DFT results

Ge in fcc Cu at the Σ = 11 symmetric tilt boundary, GB plane (113), rotation axis [11̄0], substituting for Cu 1.2 Å from the boundary plane, one solute atom per 0.85 nm² by r2SCAN (remark: this method missed its lab check) -> segregation energy from a substitutional site in bulk Cu (negative if bound) -0.15 eV
F at the coincidence interface of Cu(111) with Ta-terminated rock-salt TaN(111), most stable interstitial site, one solute atom per 0.72 nm², matched at 13:9 surface cells, rotated by 13.9°, TaN strained by -2.3% and -2.3% by r2SCAN (remark: not checked against measurements; an idealized interface, with no sites tried inside the TaN; the partner has distorted) -> segregation energy from a substitutional site in bulk Cu (negative if bound) -1.49 eV
Pd at the coincidence interface of Cu(111) with N-terminated wurtzite AlN(000-1), one solute atom per 0.72 nm², matched at 13:9 surface cells, rotated by 13.9°, AlN strained by -2.2% and -2.2% by RPBE (remark: not checked against measurements; an idealized interface, with no sites tried inside the AlN; the cell's two interfaces act on each other across the thin layer) -> segregation energy from a substitutional site in bulk Cu (negative if bound) (most stable site) -0.10 eV
Ta at the coincidence interface of Cu(111) with Ta-terminated trigonal Ta2N(0001), one solute atom per 0.72 nm², matched at 13:9 surface cells, rotated by 13.9°, Ta2N strained by -1.2% and -1.2% by RPBE (remark: not checked against measurements; an idealized interface, with no sites tried inside the Ta2N) -> segregation energy from a substitutional site in bulk Cu (negative if bound) (most stable site) -0.76 eV
Zr at the coincidence boundary between Cu (001) and TiN (001), one solute atom per 0.83 nm², matched at 13:9 surface cells, rotated by 33.7°, TiN strained by 1.5% and 1.5% by r2SCAN (remark: not checked against measurements; an idealized interface, with no sites tried inside the TiN) -> segregation energy from a substitutional site in bulk Cu (negative if bound) (most stable site) -1.46 eV